crystal & space group & case & theory & remark & result & experiment \\
\hline
(001)-oriented AgV$_3$O$_8$ surface & P2$_1$/m & outermost layer O, subsurface V, from the bulk band edges & r2SCAN & - & ionization energy 7.8 eV & - \\
(10$\bar{1}$)-oriented Ca$_5$SnTe$_6$ surface & C2/m & outermost layer Ca$_5$SnTe$_6$, subsurface Ca$_5$SnTe$_6$ & r2SCAN+rVV10 & - & surface energy γ 0.4 J m⁻² & - \\
Cs$_2$I$_4$O$_{11}$ & P2$_1$/c & V$_{\mathrm{O}}$, site 4e at 0.4 0.03 0.61, in equilibrium with the phases into which the crystal would decompose & r2SCAN with HSE06 band edges & further charges may be stable & ΔH$_f$ (E$_F$ = E$_{VBM}$ + E$_g$/2) 1.68 eV & - \\
HfTiO$_4$ & P2/c & Al$_{\mathrm{Hf}}$ & HSE06 & further charges may be stable & (0/-) thermodynamic transition level above the valence band edge 0.85 eV; (0/-) thermodynamic transition level below the conduction band edge 3.98 eV & - \\
(001)-oriented TaW surface & P4/nmm & outermost layer Ta, subsurface W & r2SCAN & - & E$_{vac}$ − E$_F$ 4.1 eV & - \\
HfO2 & Pca21 & Sc on Hf's site next to Y on Hf's site & HSE06 & the host may rearrange around Sc_Hf–Y_Hf(0) & complex binding energy for neutral pair from neutral constituents (positive means attraction) 0.60 eV & - \\
wollastonite (CaSiO$_3$) & P$\bar{1}$ & La$_{\mathrm{Ca}}$, site 2i at 0.26 0.43 0.7, in the growth that favours it most & r2SCAN with HSE06 band edges & further charges may be stable & ΔH$_f$ (E$_F$ = E$_{VBM}$ + E$_g$/2) -0.54 eV & - \\
CuIn$_2$PS$_2$ & I$\bar{4}$m2 & V$_{\mathrm{In}}$, in the growth that favours it most & r2SCAN with HSE06 band edges & further charges may be stable & ΔH$_f$ (E$_F$ = E$_{VBM}$ + E$_g$/2) 3.16 eV & - \\
beta′-As2Te3 & P21/m & - & r2SCAN+rVV10 & - & E$_{form}$ 0.0 eV/atom & As2Te3 (C2/m): formation enthalpy = -9 kcal/mol (298 K) \\
rhombohedral Ca$_3$SiO$_5$ & R3m & H$_{\mathrm{i}}$, in the growth that favours it most & r2SCAN with HSE06 band edges & The perfect crystal gains by a distortion that a defect or a carrier set off in another calculation, so it is probably unstable at 0 K, and these numbers are for the undistorted form & ΔH$_f$ (E$_F$ = E$_{VBM}$ + E$_g$/2) 1.04 eV & - \\
(10$\bar{1}$0)-oriented MgZn$_4$O$_5$ surface & P3m1 & outermost layer Mg$_2$Zn$_3$O$_5$, subsurface Zn$_5$O$_5$, from the bulk band edges & HSE06 & - & ionization energy 6.4 eV & - \\
Sr3Hg2 & P4/mbm & (310) surface, ending in Hg over Sr & r2SCAN & - & isotropic surface stress f (tensile positive) 0.3 N/m & - \\
BiZn$_2$VO$_6$ & P$\bar{1}$ & v$_{\mathrm{Zn}}$, site 2i at 0.28 0.91 0.59 & r2SCAN with HSE06 band edges & further charges may be stable & PL band width W(300 K) for electron capture by the -1 state 0.56 eV & - \\
ZrZn & Pm-3m & (111) surface, ending in half a plane of Zn over Zr & r2SCAN & - & surface energy γ 1.9 J m⁻² & - \\
orthorhombic P2 S7 U1(1 1 3) surface & Fddd, No. 70 & half a layer of S termination above S, half a layer of S and PS & r2SCAN+rVV10 & - & surface energy γ 0.5 J m⁻² & - \\
(001)-oriented Cs$_2$TeO$_4$ surface & Pnma & outermost layer O, subsurface CsTeO, from the bulk band edges & HSE06 & - & E$_{vac}$ − E$_{CBM}$ 3.2 eV & - \\